Simulation summary

formula	system	theory	remark	XPS chemical shift of Y 3d5/2 from the substrate component [eV]	initial-state Y 3d5/2 chemical shift referenced to the substrate signal [eV]	core-hole screening contribution to the Y 3d5/2 BE shift relative to the substrate signal [eV]
OH-terminated bixbyite Y2O3(111) with a bridging OH density of 3.1 nm⁻²	surface Y atom (bonded to 5 O, and to O of the adsorbate; 1.5 Å below the adsorbate-free surface's top heavy atom; one of 2 alike) beside reacted hexafluoroacetylacetone (enol) (split into C5HF6O2 (on Y) and H (on O)), adsorption density 0.52 nm⁻²	r2SCAN ΔSCF on r2SCAN+rVV10 geometries	its lab check passed, but had no case like this; other products may be lower; less sure for a transition metal in a compound	0.33	0.32	0.01